cubic Ir (space group Fm-3m, No. 225), iron diffusion via vacancies, substituting for Ir, as a complex with a vacant Ir site by PBEsol on r2SCAN geometries (remark: the same calculation in r2SCAN missed its lab check on differences between solutes) -> activation energy of diffusion with equilibrium vacancies 4.46 eV, Ea for diffusion at constant cv 2.62 eV
α-cristobalite SiO₂(101) surface with 4.9 single silanol groups per nm², surface O atom (bonded to Si, and to Mo of the adsorbate; 0.4 Å below the adsorbate-free surface's top heavy atom) beside the adsorbed product of the step O-MoCl4* + AlHMe2 → O-MoHCl3* + AlMe2Cl (earlier: MoCl5 binds at O-H and loses Cl as HCl), at a coverage of 0.61/nm² by PBEsol ΔSCF on r2SCAN+rVV10 geometries (remark: its lab check passed, but had no case like this; the product may have lower forms) -> O 1s binding energy (referenced to the vacuum level of the adsorbate-free surface, calibrated to one measured line) 538.57 eV, XPS chemical shift of O 1s from the substrate component 0.63 eV
gas-phase ligand exchange WH2Cp2 + Al(CH3)3 → WH(CH3)Cp2 + AlH(CH3)2 by ωB97X-D3(BJ) -> new W–C bond length in the first product 2.24 Å, MBO of the newly formed W–C bond in product 1 0.98, net atomic charge of W in the first product by Hirshfeld partitioning 0.25 e, newly formed Al–H bond distance in product 2 1.59 Å, Mayer bond order between the newly bonded Al and H atoms in the second product 0.94, Hirshfeld charge at the Al center of the second product 0.55 e
hexagonal NbSi₂ (space group P6₂22, No. 180), 0.2 at.% Si-rich by r2SCAN + dilute-defect thermodynamics (remark: this method missed its lab check on diffusion in compounds; a lower path may exist) -> effective diffusion activation energy, Nb vacancy mechanism, c direction, 300 °C, including vacancy formation and migration 4.95 eV, effective activation energy for diffusion along c via the Si antisite-vacancy pair at 300 °C (formation + migration) 3.98 eV, effective activation energy for divacancy-mediated diffusion along the c axis at 300 °C (formation + migration) 6.03 eV
an isolated pair of neutral Si and K atoms, lowest electronic state found, spin-unrestricted by scalar-relativistic r2SCAN -> number of unpaired electrons (nα − nβ) at r = 0.45 Å 1, number of unpaired electrons (nα − nβ) at r = 0.5 Å 1, number of unpaired electrons (nα − nβ) at r = 0.6 Å 1, number of unpaired electrons (nα − nβ) at r = 0.7 Å 1, number of unpaired electrons (nα − nβ) at r = 0.8 Å 3, number of unpaired electrons (nα − nβ) at r = 0.9 Å 3
diamond cubic Si (space group Fd-3m), B on Si's site next to In on Si's site, charge 0 by r2SCAN (remark: such values missed their lab check; the ground state's spin is unsure; one k-point can split like atoms by about 0.3 eV; the frozen core may make Si's shifts 10 to 20% too large) -> initial-state Si 2p BE shift vs. pristine bulk (one atom at 2.6 Å from the defect center, lower-valued of 2 distinct environments there) -0.03 eV, initial-state Si 2p core-level binding energy shift relative to the pristine crystal, averaged over 2 atoms at 2.6 Å from the defect center (higher value of 2 inequivalent site types at that distance) 0.03 eV, initial-state Si 2p BE shift vs. pristine bulk (one atom at 3.2 Å from the defect center, lower-valued of 2 distinct environments there) -0.49 eV, initial-state Si 2p core-level binding energy shift relative to the pristine crystal, averaged over 2 atoms at 3.2 Å from the defect center (higher value of 2 inequivalent site types at that distance) -0.42 eV, mean initial-state Si 2p binding energy shift of 5 atoms at 3.9 Å from the defect centre, relative to the pristine crystal -0.04 eV, mean initial-state Si 2p binding energy shift of 5 atoms at 4.2 Å from the defect centre, relative to the pristine crystal -0.16 eV
splitting of surface-bound CH₂NH₂ into surface-bound CHNH₂ and one hydrogen adatom on the (001) face of beta-Mo₂N terminated by molybdenum and nitrogen by optB88-vdW//rev-vdW-DF2 (remark: not checked against measurements; the program warned about an electronic state) -> reaction energy relative to isolated adsorbed species, without coadsorbate interactions 0.18 eV
tetragonal NTi₂ (space group P4₂/mnm, No. 136), diffusion of interstitial carbon, in its equilibrium configuration C kicks out a host N atom and occupies its site by PBEsol on rescaled r2SCAN geometries (remark: not checked against measurements; the lowest interstitial has a host atom off its site, which may take a high barrier to reach; in the undisturbed crystal it would dissolve less, bind to vacancies much more strongly and perhaps move faster; reaching this path from the most stable site may cost more) -> activation barrier for 3D migration neglecting zero-point vibrational energy 2.96 eV, Em for 3D diffusion (incl. r2SCAN ZPE) 2.93 eV
loss of one O atom from adsorbed WOBr₂ to the W(110) surface, leaving WBr₂* and O* by r2SCAN+rVV10//rev-vdW-DF2 (remark: the same calculation in rev-vdW-DF2 missed its lab check) -> energy barrier for the surface reaction from the adsorbed initial state 0.26 eV
wz-AlN:Mg,Zr with 16.7% Mg and 16.7% Zr as percentages of all cation sites, (0001) film, biaxial strain ε = -2%, one quasi-random cation arrangement in an Al₃₂Mg₈Zr₈N₄₈ cell by r2SCAN (remark: not checked against measurements) -> ε⊥(0) relative to c at fixed strain 9.33, εzz (static, z ∥ c) at constant strain 11.88
Hf₀.₅Zr₀.₅O₂:(Y,Ta) in the polar Pca2₁ phase, on 3.12% and 3.12% of cation sites respectively, unstressed, one Hf₁₅Zr₁₅YTaO₆₄ SQS, uniform polarization inversion, polar → tetragonal → reversed polar by r2SCAN (remark: the same calculation in r2SCAN+rVV10 missed its lab check; real films switch at far lower fields) -> ideal coercive field from the steepest point of the switching energy profile, forward 13.7 MV/cm, intrinsic Ec from the steepest slope of the path (backward) 13.3 MV/cm
bare Cu(111) surface, reaction RuO4 → RuO3* + O* at a full inhibitor layer of butanethiol (bound by BuSH → C4H9S* + ½ H2; 6.1 per nm²), 1.48 nm² surface unit cell, gas-phase pressure of 10 Pa by transition-state theory on r2SCAN+rVV10 (remark: not checked against measurements; from a constrained structure, not a true saddle; includes a rearrangement of the surface; the inhibitors move aside, over an unknown barrier; the top may be a constrained point on the way into the layer; with estimated vibrations) -> log10(k_rev/s⁻¹) at 250 °C -8.8, log10 of the reactive sticking coefficient at 250 °C -6.3